Calculated properties

At the DFT (PBEsol) level, As substituting for Se in Zn3Se2Te (space group I-4m2) (1 in 10) shows a substitution energy E_sub of 1.82 eV.

According to r2SCAN meta-GGA, rhombohedral MgLaPd₂ (space group R-3m) has a D(E) averaged from about 0.4 eV below to about 0.4 eV above E_F of 0.438 states/eV per atom.

At the BEEF-vdW level, substitutional As on the Sb site (AsSb) (site 4 of 4) in monoclinic Sb₄Te₃ (space group C2/m) (1 in 24) shows a substitution energy E_sub of 0.39 eV.

According to HLE17, rhombohedral LaNiAl₄Ge₂ (space group R-3m) (remark: doubtful: the average over energy may be far from the value at the Fermi level itself, and can even change the other way) has a D(E) averaged from about 0.4 eV below to about 0.4 eV above E_F of 0.379 states/eV per atom.

According to HSE06 hybrid DFT, LaRh2GaGe (space group I4mm) has a D(E) averaged from about 0.4 eV below to about 0.4 eV above E_F of 0.380 states/eV per atom.

According to r²SCAN+rVV10, a (100)-oriented monoclinic Sc₅Co surface (space group C2/m) (10.1 Å film) has a D(E) averaged from about 0.2 eV below to about 0.2 eV above E_F of 1.281 states/eV per atom.

At the r2SCAN meta-GGA level, a (11-20)-oriented trigonal CdGa₂HfO₆ surface (space group P-3m1) (3.4 Å film) shows an ionization potential (IP) of 6.90 eV.

At the DFT (PBEsol) level, a (100)-oriented tetragonal Pd₇BiTe₂ surface (space group I4/mmm) (6.5 Å film) shows a γ_surf of 0.77 J/m^2.